Calculated properties

crystal  case  theory  remark  thermochemical threshold energy at 0 K [eV]
the gas-phase dissociative ionization e⁻ + NbF5(NHMe2) → NbF4(NHMe2) + F⁺ + 2 e⁻  -  PBE0-D3(BJ)//ωB97X-D3(BJ)  not checked against measurements  22.73
gas-phase ion-pair production from WOCl₄(thf) by electron impact, giving WOCl₃(thf)⁺ + Cl⁻  thf: tetrahydrofuran  ωB97M-V//ωB97X-D3(BJ)  not checked against measurements  6.44
gas-phase ion-pair formation e⁻ + Te(tBu)Cl → Te(tBu)⁺ + Cl⁻ + e⁻  -  B2GP-PLYP-D3(BJ)//ωB97X-D3(BJ)  not checked against measurements  7.07
gas-phase dissociative ionization e⁻ + Pt(OH)(dmap) → Pt(OH) + dmap⁺ (rearranged) + 2 e⁻  dmap: 1-dimethylamino-2-propoxo  ωB97M-V//ωB97X-D3(BJ)  not checked against measurements  8.36
gas-phase ion-pair formation e⁻ + GaCl2(OiPr) → GaCl2⁻ + OiPr⁺ (rearranged) + e⁻  -  CCSD(T)//ωB97X-D3(BJ)  not checked against measurements  6.50
the gas-phase dissociative electron attachment e⁻ + Ga(NHMe)3 → Ga(NHMe)2⁻ + NHMe  -  CCSD(T)//ωB97X-D3(BJ)  not checked against measurements  2.02
loss of F⁻ from ZrF₄(AsH₃) on gas-phase electron attachment to leave neutral ZrF₃(AsH₃)  -  CCSD(T)//ωB97X-D3(BJ)  not checked against measurements  3.46
gas-phase ion-pair formation e⁻ + CoCp(CO)(SMe2) → Co(CO)(SMe2)⁺ + Cp⁻ + e⁻  -  B2GP-PLYP-D3(BJ)//ωB97X-D3(BJ)  not checked against measurements; a ground state's spin is unsure  8.01